[DD-RSH-CAM] Al1 Sb1, B interstitial (B_i) (remark: a lower state may be missing; the guest may have taken a host atom's site; spin-orbit coupling matters here, and is left out; this method missed its lab check): transition level (+1/-1) above Ev = 1.00 eV, transition level (+1/-1) below Ec = 0.80 eV
[G0W0 from r2SCAN + r2SCAN relaxation energies] cubic Dy2O3, As-on-O substitution (As_O) (remark: the host's gap may be too narrow; not converged with the cell's size; not checked against measurements; 4f levels left out): transition level (+1/-1) above Ev = 3.63 eV
[HSE06] substitutional P on the S site in freestanding 2H-MoS2 monolayer (remark: the carrier is lower when delocalised; such values missed their lab check): donor level (+1/0) above Ev = -0.38 eV, donor ionization energy (+1/0) = 2.61 eV, ε(+1/0) vs. vacuum = -6.76 eV
[HSE06] beta-Ga2O3 [C2/m], Nb-on-Ga substitution (Nb_Ga), on the 4i site with 6 O neighbours at a mean 2.00 Å (remark: a lower state may be missing; less sure for a partly filled d or f shell; the host's gap may be too narrow): double donor level (+2/+1) above Ev = 3.03 eV, double donor level (+2/+1) below Ec = 1.20 eV
[HSE06] B-Nb2O5 [C2/c], Ca-on-Nb substitution (Ca_Nb) (remark: a charge may not be stable; the host's gap is unsure): double acceptor level (-1/-2) above Ev = 1.24 eV, double acceptor level (-1/-2) below Ec = 2.93 eV, triple acceptor level (-2/-3) above Ev = 1.36 eV, triple acceptor level (-2/-3) below Ec = 2.81 eV
[HSE06] Te1 Zn1, N interstitial (N_i) (remark: a lower state may be missing; spin-orbit coupling matters here, and is left out; a charge may not be stable; this method missed its lab check): transition level (-1/-3) above Ev = 2.11 eV, transition level (-1/-3) below Ec = 0.21 eV
[r2SCAN] substitutional N at the O site in a-InGaZnO with In:Ga:Zn = 4:2:3, at an O site originally bonded to Zn at 2.08 Å, In at 2.11 Å, In at 2.18 Å, In at 2.21 Å (remark: a learned potential made the glass; not checked against measurements, and a related check on crystals missed; one site in one model): transition level (+1/-1) above Ev = 0.45 eV
[HISS] beta-Si3N4 [P63/m], interstitial H next to interstitial O, net spin 1 μB at charge 0 and 0 μB at charge -1, in a metastable form at charge -1 (remark: one charge is never the lowest (negative U); this method missed its lab check): acceptor ionization energy (0/-1) = 1.74 eV, acceptor level (0/-1) below Ec = 4.88 eV
[HISS] low quartz (SiO2), O vacancy (V_O), net spin 1 μB at charge +1 and 0 μB at charge 0, in a metastable form at charge +1 (remark: one charge is never the lowest (negative U); this method missed its lab check): donor level (+1/0) above Ev = 2.19 eV, donor ionization energy (+1/0) = 6.78 eV
[HSE06] N dopant at the O site of amorphous In-Zn-O with cation ratio In:Zn = 1:2, at an O site originally bonded to Zn at 1.92 Å, Zn at 1.99 Å, Zn at 2.06 Å, In at 2.28 Å (remark: a learned potential made the glass; not checked against measurements, and a related check on crystals missed; one site in one model): transition level (+1/-1) above Ev = 1.86 eV
[r2SCAN] MgO [Fm-3m], B on Mg's site next to F on O's site, in its lowest form at each charge (remark: not checked against measurements): donor level (+1/0) above Ev = 4.83 eV, pressure coefficient of the (+1/0) transition level relative to the valence band maximum = 44 meV/GPa, ∂(E_CBM − ε(+1/0))/∂P = 18 meV/GPa
[r2SCAN] zinc-blende SiGe [F-43m], N on Si's site, an ordered alloy, in its lowest form at each charge (remark: the same atoms are lower as another defect; not checked against measurements): acceptor ionization energy (0/-1) = 0.64 eV, pressure coefficient of the (0/-1) transition level relative to the valence band maximum = 18 meV/GPa, ∂(E_CBM − ε(0/-1))/∂P = -36 meV/GPa